DFT results

formula & case & method & remark & result \\
\hline
an O vacancy with added 2 H near the interface of orthorhombic Hf0.5Zr0.5O2(100) on amorphous Al2O3 & 0.0 Å into the amorphous Al2O3 from interface 1 & DFT-HSE06 & one site in one model; a metastable level; the passivant doesn't stay bonded at the defect; its depth differs with its charge; this method missed its lab check & (+3/+2) charge transition level above the VBM of orthorhombic Hf$_{0.5}$Zr$_{0.5}$O$_{2}$ 1.50 eV \\
V_O carrying 2 extra H atoms near the amorphous SiO$_{2}$/orthorhombic Hf$_{0.5}$Zr$_{0.5}$O$_{2}$(100) interface & 1.8 Å beyond interface 1, inside orthorhombic Hf$_{0.5}$Zr$_{0.5}$O$_{2}$ & DFT-r2SCAN & one site in one model; a metastable level in HSE06; a nearby site is lower; a lower state of another sort isn't counted; the same calculation in HSE06 missed its lab check & (+2/+1) charge transition level above the VBM of orthorhombic Hf$_{0.5}$Zr$_{0.5}$O$_{2}$ 3.69 eV \\